Simulation summary

N12 gives tetragonal TaGeP (space group P4/nmm, #129) a volume of 15 Å³/atom.
r2SCAN predicts that orthorhombic NbVAl (space group Imma, #74) has a density of states within about 0.4 eV of the Fermi level of 0.826 states/eV per atom.
PBEsol predicts that Cu2ZnSiSeSTe2 (space group Cm) (remark: without LO-TO splitting) has a highest zone-center phonon of 414 cm-1.
r2SCAN predicts that Ti3Zn2CuGa6 (space group C2/m) has a density of 7.150 g/cm³, a mean distance to the nearest neighbour of 2.707 Å, a lattice constant a of 9.425 Å, a lattice constant b of 5.539 Å, a lattice constant c of 6.730 Å and a β of the conventional cell of 91.39 °.
r²SCAN+SOC gives trigonal In3AlN3P (space group P3m1, #156) a density of states within about 0.2 eV of the Fermi level of 0.074 states/eV per atom.
MACE-MPA-0 (machine-learned potential) gives beta-BaHfP2O8 an elastic constant C11 of 121.3 GPa, an elastic constant C12 of 107.8 GPa, an elastic constant C13 of 27.73 GPa, an elastic constant C33 of 67.99 GPa and an elastic constant C44 of 2.50 GPa.
r2SCAN gives CaSc2Pd3 (space group P4/mmm) (on the lattice of CaSc2Ni3) a lowest optical phonon at the zone centre (negative if imaginary) of 80.27 cm⁻¹.
r2SCAN predicts that orthorhombic BeZn3Se2Te2 (space group Pmm2, #25) (at 4.5 GPa) has a computed smallest direct gap of 2.106 eV.
HSE06 gives hexagonal YZrCu2Al2 (space group P-6m2, #187) an elastic constant C33 of 129.4 GPa, an elastic constant C44 of 59.98 GPa, a Poisson's ratio (Hill average) of 0.235, a longitudinal speed of sound in a polycrystal of 5.642 km/s, a transverse speed of sound in a polycrystal of 3.320 km/s and an elastic Debye temperature of 413.6 K.
MACE-MPA-0+D3(BJ) (machine-learned potential) predicts that rhombohedral Zn5S2SeTe2 (space group R3m, #160) (+1.5% uniaxial strain along [1-100]) has a lowest optical phonon at the zone centre (negative if imaginary) of 26.89 cm⁻¹.
rev-vdW-DF2 predicts that tetragonal Zr2N (space group I41/amd, #141) has a density of states within about 0.2 eV of the Fermi level of 0.428 states/eV per atom.
PBEsol gives tetragonal WRu2Ni (space group P4/mmm, #123) (+2% uniaxial strain along [001]) a computed band gap of 0.0 eV.